DFT results

Calculations on the band of the O-H stretch of OH bonded to Hf (the higher in wavenumber of 2 such; one mode per cell) at the reacting site before the step O-H* + O-Hf(OH)3* → (O)2Hf(OH)2* + H2O (earlier: HfCl4 binds at O-H and loses Cl as HCl, then H2O replaces the grafted group's Cl with OH, releasing HCl (three times)) on a-SiO2 (4.1 OH/nm²) (1.5 nm² cell) with DFT (PBEsol) (remark: one small patch, and a learned potential made the glass) yield a mean bond length ⟨r⟩ of the stretching bonds of 0.963 Å.